OH-terminated wz-CoO(0001), 5.7 bridge-bonded OH per nm², a model for cobalt's native oxide, reaction [C4H9S]* + Ru(EtCp)2 → EtCp* + [C4H9S]Ru(EtCp) (Ru(EtCp)2 = bis(ethylcyclopentadienyl)ruthenium) at a full inhibitor layer of butanethiol (bound by BuSH + OH* → C4H9S* + H2O; 5.7 per nm²), less one molecule per cell,, A = 1.40 nm² per cell
functional: optB88-vdW//r2SCAN+rVV10
remark: not checked against measurements; from a constrained structure, not a true saddle; its electronic state is in doubt; this method nearly closes the oxide's gap
transition-state energy (relative to the separated reactants): 5.53 eV
activation barrier (from the adsorbed state): 6.33 eV

non-crystalline Al₂O₃ with 7.2 surface OH groups per square nanometer, reaction O-H* + SiHCl3 → O-SiCl3* + H2, A = 1.11 nm² per cell
functional: r2SCAN+rVV10
remark: this method missed its lab check on barriers; a higher saddle may lie on the way; one patch of a glass that a learned potential made; other bonds change too; the slab has a lower form
transition-state energy (relative to the separated reactants): -0.37 eV

Ru (0001), bare, reaction [C4H7O]* + Ru(tmm)(CO)3 → [C4H7O]Ru(tmm)(CO)2* + CO (Ru(tmm)(CO)3 = tricarbonyl(trimethylenemethane)ruthenium) at a full inhibitor layer of butanal (bound by butanal → C4H7O* + ½ H2; 3.8 per nm²), less one molecule per cell,, A = 1.57 nm² per cell
functional: rev-vdW-DF2//r2SCAN+rVV10
remark: not checked against measurements; from a constrained structure, not a true saddle
transition-state energy (relative to the separated reactants): -0.33 eV

clean TiN(100), reaction Hf(NEtMe)4 → Hf(NEtMe)3* + NEtMe* (dissociative adsorption), A = 1.16 nm² per surface cell
functional: rev-vdW-DF2//r2SCAN+rVV10
remark: r2SCAN+rVV10 missed its lab check on barriers; crowded by its periodic images
transition-state energy (relative to the separated reactants): -1.32 eV
reverse barrier: 0.62 eV

Cu (111), bare, reaction [C6H6N]* + HfCp(NMe2)3 → NMe2* + [C6H6N]Hf(C5H5)(NMe2)2 (HfCp(NMe2)3 = (cyclopentadienyl)tris(dimethylamido)hafnium) at a full inhibitor layer of aniline (bound by aniline → C6H6N* + ½ H2; 5.4 per nm²), less one molecule per cell,, A = 1.48 nm² per cell
functional: r2SCAN+rVV10
remark: not checked against measurements; a higher saddle may lie on the way; a surface atom is drawn up, over an unknown barrier; an inhibitor lifts off the surface, over an unknown barrier; from a constrained structure, not a true saddle; the true top may be higher
transition-state energy (relative to the separated reactants): 2.29 eV
activation barrier (from the adsorbed state): 2.90 eV

non-crystalline SiO₂ with 4.1 surface OH groups per square nanometer, reaction Ru(tmm)(CO)3 → Ru(tmm)(CO)2* + CO (Ru(tmm)(CO)3 = tricarbonyl(trimethylenemethane)ruthenium) at a full inhibitor layer of benzotriazole (bound by benzotriazole + OH* → C6H4N3* + H2O; 2.1 per nm²), less one molecule per cell,, A = 1.45 nm² per cell
functional: HSE06-D3(BJ)//r2SCAN+rVV10
remark: not checked against measurements; a lower path may exist; from a constrained structure, not a true saddle; one patch of a glass that a learned potential made; the reference layer relaxed to a lower form; the slab has a lower form
transition-state energy (relative to the separated reactants): 1.45 eV
activation barrier (from the adsorbed state): 2.22 eV
shift of the transition-state energy by the inhibitor (inhibited less uninhibited surface, each at its best site): 0.50 eV

Si₃₆N₂₂C₂₈H₅₄ model of a-SiCN:H at 39 at% H, reaction Si-N + HF → Si-F + H-N of one molecule with one Si-N bond, at one 1.76 Å bond between the attacked Si (bonded to 1 H, 1 N, 2 C) and the leaving N (bonded to 3 Si, at 106° and 117° to the bond), selected for its low transition state
functional: PBE0-D3(BJ) on r2SCAN+rVV10 geometries
remark: barely checked against measurements; the glass is a bond-switching model; probably about 0.2 eV too low, to judge by coupled cluster on molecules; the highest of 2 saddles
transition-state energy (relative to the free gas and the empty glass): -0.04 eV
activation barrier (from the molecule's lowest state beside the bond): 0.34 eV

non-crystalline TiO₂ with 4.1 surface OH groups per square nanometer, reaction O-[C5H13O2Si]* + HfCl4 → O-HfCl3* + [C5H13O2Si]Cl* at a full inhibitor layer of trimethoxy(propyl)silane (bound by Si(nPr)(OMe)3 + H* → SiC5H13O2* + CH4O; 2.0 per nm²), A = 1.46 nm² per cell
functional: r2SCAN+rVV10
remark: not checked against measurements; one patch of a glass that a learned potential made; the top may be a constrained point on the way into the layer
transition-state energy (relative to the separated reactants): -0.52 eV